Simulation summary

r2SCAN with HSE06 band edges gives Zn vacancy in Zn2OS [I-42d] (in the growth that favours it most) (remark: further charges may be stable) a defect formation enthalpy with the Fermi energy at midgap of 2.56 eV.

r2SCAN with HSE06 band edges gives a Co substitutional on Zr in polar orthorhombic zirconium dioxide a no. of unpaired e⁻ (charge -3) of 2.